Nd₃CuAl₅ (Pmma) was studied in r²SCAN, where its E_f equals -0.48 eV/atom.
Within r2SCAN+rVV10, ordered CsI₀.₅Br₀.₅ (Fm-3m) is found to have an E_f of -1.91 eV/atom.